- chalcopyrite ZnGeP₂, neutral antisite germanium on the zinc sublattice, 32-atom cell, from the pure elements: BLYP (remark: doubtful: it includes the strain energy of another functional's geometry) formation energy 2.66 eV
- orthorhombic InGaAlSb₃ (Imm2, no. 44), neutral interstitial indium, 30-atom cell, from the pure elements: SevenNet-0 (machine-learned potential) formation energy 1.40 eV
- cubic PdTe₂ (Pa3̄, no. 205), neutral tellurium monovacancy, 24-atom cell, Te-rich: DFT (PBE) (remark: doubtful) formation energy 1.45 eV
- pyrite-type PtSb₂ (Pa3̄, no. 205), neutral antimony monovacancy, 24-atom cell, Sb-rich: DFT (PBE) formation energy 2.38 eV
- Hf3Ge2 (P4/mbm), neutral N interstitial, 30-atom cell, Hf-rich: MACE-MPA-0 (machine-learned potential) formation energy -2.33 eV
- Ga2NP (R3m), neutral P vacancy, 28-atom cell, from the pure elements: DFT (PBEsol) formation energy 0.94 eV
- YB6 (Pm-3m), neutral B vacancy, 28-atom cell, Y-rich: DFT (PBEsol) (remark: doubtful: it includes the strain energy of another functional's geometry) formation energy 2.45 eV
- hexagonal Sr₂PtAgAs₂ (P6̄m2, no. 187), neutral platinum monovacancy, 24-atom cell, from the pure elements: DFT (PBEsol) formation energy 0.93 eV
- rhombohedral GeSe, neutral selenium monovacancy, 32-atom cell, Ge-rich: DFT (PBEsol) (remark: doubtful: it includes the strain energy of another functional's geometry) formation energy 1.70 eV
- orthorhombic Mo₂S₃Se (Pmn2₁, no. 31), neutral sulfur monovacancy (site 1 of 3), 24-atom cell, from the pure elements: r²SCAN+rVV10 (remark: doubtful: it includes the strain energy of another functional's geometry) formation energy 3.32 eV
- rhombohedral InGaAl₂O₆ (R3, no. 146), neutral oxygen monovacancy (3-fold site), 40-atom cell, from the pure elements: DFT (PBE) (remark: doubtful: it includes the strain energy of another functional's geometry) formation energy 4.85 eV
- tetragonal SrAgNiAs₂ (I4̄m2, no. 119), neutral arsenic monovacancy, under +2% of biaxial strain in the (001) plane, 25-atom cell, from the pure elements: DFT (PBE) (remark: doubtful: it includes the strain energy of another functional's geometry) formation energy -0.32 eV
- monoclinic HfO₂, neutral hafnium monovacancy, 24-atom cell, Hf-rich: DFT-LDA (remark: doubtful: it includes the strain energy of another functional's geometry) formation energy 17.46 eV
- trigonal WMoSe₃Te (P3m1, no. 156), neutral tungsten monovacancy, 24-atom cell, from the pure elements: r²SCAN+rVV10 (remark: doubtful: it includes the strain energy of another functional's geometry) formation energy 3.16 eV
- 2H-SiC, neutral interstitial lithium, under +1.5% of biaxial strain in the (0001) plane, 36-atom cell, C-rich: PBE+D4 (remark: doubtful: it includes the strain energy of another functional's geometry) formation energy 2.72 eV
- SnSi7 (Pm), neutral Si vacancy (site 2 of 7), under -1% of biaxial strain in the (001) plane ({10-10} on the underlying hexagonal axes), 32-atom cell, Sn-rich: DFT-LDA (remark: doubtful: it includes the strain energy of another functional's geometry) formation energy 1.47 eV
- A-La₂O₃, neutral oxygen monovacancy (4-fold site), 30-atom cell, La-rich: DFT-LDA (remark: doubtful: it includes the strain energy of another functional's geometry) formation energy 0.85 eV
- rhombohedral Zn₂SnGeO₆ (R3, no. 146), neutral antisite tin on the germanium sublattice, 40-atom cell, from the pure elements: PBE+D3(BJ) (remark: doubtful: it includes the strain energy of another functional's geometry) formation energy -0.22 eV
- monoclinic GeSi₂N₄ (Pm, no. 6), neutral germanium monovacancy (site 2 of 2), 28-atom cell, from the pure elements: DFT (PBEsol) (remark: doubtful: it includes the strain energy of another functional's geometry) formation energy 9.33 eV
- tetragonal CoNi₂S₄ (I4₁/amd, no. 141), neutral interstitial carbon, 28-atom cell, from the pure elements: DFT-LDA (remark: doubtful: it includes the strain energy of another functional's geometry) formation energy 2.97 eV
- hexagonal WMoS₂Te₂ (P6̄m2, no. 187), neutral interstitial hydrogen, 24-atom cell, from the pure elements: MACE-MPA-0 (machine-learned potential) (remark: doubtful: it includes the strain energy of another functional's geometry) formation energy 0.41 eV
- Tc2Al (I4/mmm), neutral H interstitial, 27-atom cell, Al-rich: DFT (PBEsol) formation energy 0.50 eV
- tetragonal PbTiO₃ (P4mm, no. 99), neutral oxygen monovacancy (next to 2 Ti), 30-atom cell, from the pure elements: DFT (PBEsol) formation energy 4.94 eV
- monoclinic SnGe₄SeTe₄ (Cm, no. 8), neutral tellurium monovacancy (site 1 of 4), 30-atom cell, from the pure elements: r2SCAN meta-GGA (remark: doubtful: it includes the strain energy of another functional's geometry) formation energy 2.73 eV